amorphous InGaZnO4 (cooled at 3 K/ps), O atom (bonded to 1 In and 2 Ga; to 1 In, 2 Ga and 1 Zn without the defect; 2.57 Å from the defect) at an O vacancy holding one H (charge -1; as H on metal; the missing O was bonded to 2 Ga and 2 Zn; nearest metals Zn at 1.3 Å, Zn at 1.6 Å, Ga at 2.3 Å, In at 2.8 Å and Ga at 3.2 Å) | LAK on r2SCAN geometries (remark: such values missed their lab check; a learned potential made the glass; it may ionize in a larger cell; metals trap two of the electrons, and in HSE06 such forms are almost never as stable as charge +1; the sign means little, as η is near 1) | C_Q(¹⁷O) -3.82 MHz